Computed values

Compound; System; Method; Remark; Result
one H2O molecule on free-standing monolayer h-BN with a ten-atom hole (two fused rings) whose 8 rim atoms each carry one H; the relaxed defect's two sides differ, and one is called the upper; RPBE-D3(0) on r2SCAN+rVV10 geometries; "r2SCAN+rVV10 missed its lab check on the few such cases measured; bonds of the sheet break open; the molecule pulls one of the sheet's atoms from its place; H2 comes free of the sheet; one such state, which may not be the lowest"; energy relative to the free gas (dissociated) -0.88 eV
single CH4 molecule on freestanding graphene with a pore formed by removing one six-carbon ring and capping each of the 6 edge atoms with one H; -; r2SCAN+rVV10; r2SCAN+rVV10 missed its lab check on the few such cases measured; "permeation TS energy (gas-phase reference) 2.75 eV; ΔE_ads in the physisorption well (negative when bound) -0.173 eV; permeation barrier height E(TS) − E(physisorbed) 2.92 eV"